DFT results

When a surface Co atom (bonded to 9 Co, and to F of the adsorbate; 0.1 Å above the adsorbate-free surface's top heavy atom; one of 4 alike) beside reacted F2 (split into 2 × F (on Co)) on clean Co(0001) (coverage 1.19 × 10¹⁴ cm⁻²) is calculated with r2SCAN ΔSCF on r2SCAN+rVV10 geometries (remark: its lab check passed, but had no case like this; other products may be lower; about the mean of a spin-split line), the Co 2p3/2 core-level shift with respect to the substrate line is -0.11 eV, the initial-state term of ΔE_B(Co 2p3/2) relative to the substrate line is -0.16 eV and the Co 2p3/2 final-state shift vs. the substrate line is 0.05 eV. When a surface Co atom (bonded to 7 Si, and to C of the adsorbate; 0.4 Å below the adsorbate-free surface's top heavy atom) beside intact adsorbed CF2 on bare CoSi2(111), ending in a Si-Co-Si trilayer (coverage 0.91 per nm²) is calculated with r2SCAN ΔSCF on r2SCAN+rVV10 geometries (remark: its lab check passed, but had no case like this; at best metastable, as a reacted form is lower), the Co 2p3/2 core-level shift with respect to the substrate line is -0.03 eV, the initial-state term of ΔE_B(Co 2p3/2) relative to the substrate line is 0.09 eV and the Co 2p3/2 final-state shift vs. the substrate line is -0.12 eV.